DFT results

With DFT (PBE), we obtain for FeCo₃P₄ in Pmc2₁ a ΔHf of -0.63 eV atom⁻¹.
Calculations on Y₃Sn in P6₃/mmc with DFT (PBE) yield a ΔHf of -0.41 eV atom⁻¹.
Calculations on Mn4AuZn in P4/mmm with DFT (r2SCAN) yield a ΔHf of -0.22 eV atom⁻¹.
With DFT (PBE), we obtain for BaMn2GeAs in P4/mmm a ΔHf of -0.45 eV atom⁻¹.
Calculations on Tl₂Mn₂CrS₄ in Ibam with r²SCAN+rVV10 yield a ΔHf of -0.79 eV atom⁻¹.
With hybrid DFT (HSE06), we obtain for cadmium carbodiimide (CdCN₂) in R-3m a ΔHf of 0.09 eV atom⁻¹.
Calculations on Na₂Co₅I₁₂ in P2/m with r²SCAN+U yield a ΔHf of -0.52 eV atom⁻¹.
Calculations on Pb₂YCl₇ in Cmc2₁ with r²SCAN+rVV10 yield a ΔHf of -1.93 eV atom⁻¹.
Calculations on Hf₂Cu₅In in R-3m with DFT (r2SCAN) yield a ΔHf of -0.16 eV atom⁻¹.
With DFT (PBE), we obtain for Ta₂AlC MAX phase in P6₃/mmc a ΔHf of -0.54 eV atom⁻¹.
With DFT (r2SCAN), we obtain for K₂CuO₃ in Cmcm a ΔHf of -0.96 eV atom⁻¹.
Calculations on MgRhGe in P4/nmm with DFT (PBEsol) yield a ΔHf of -0.56 eV atom⁻¹.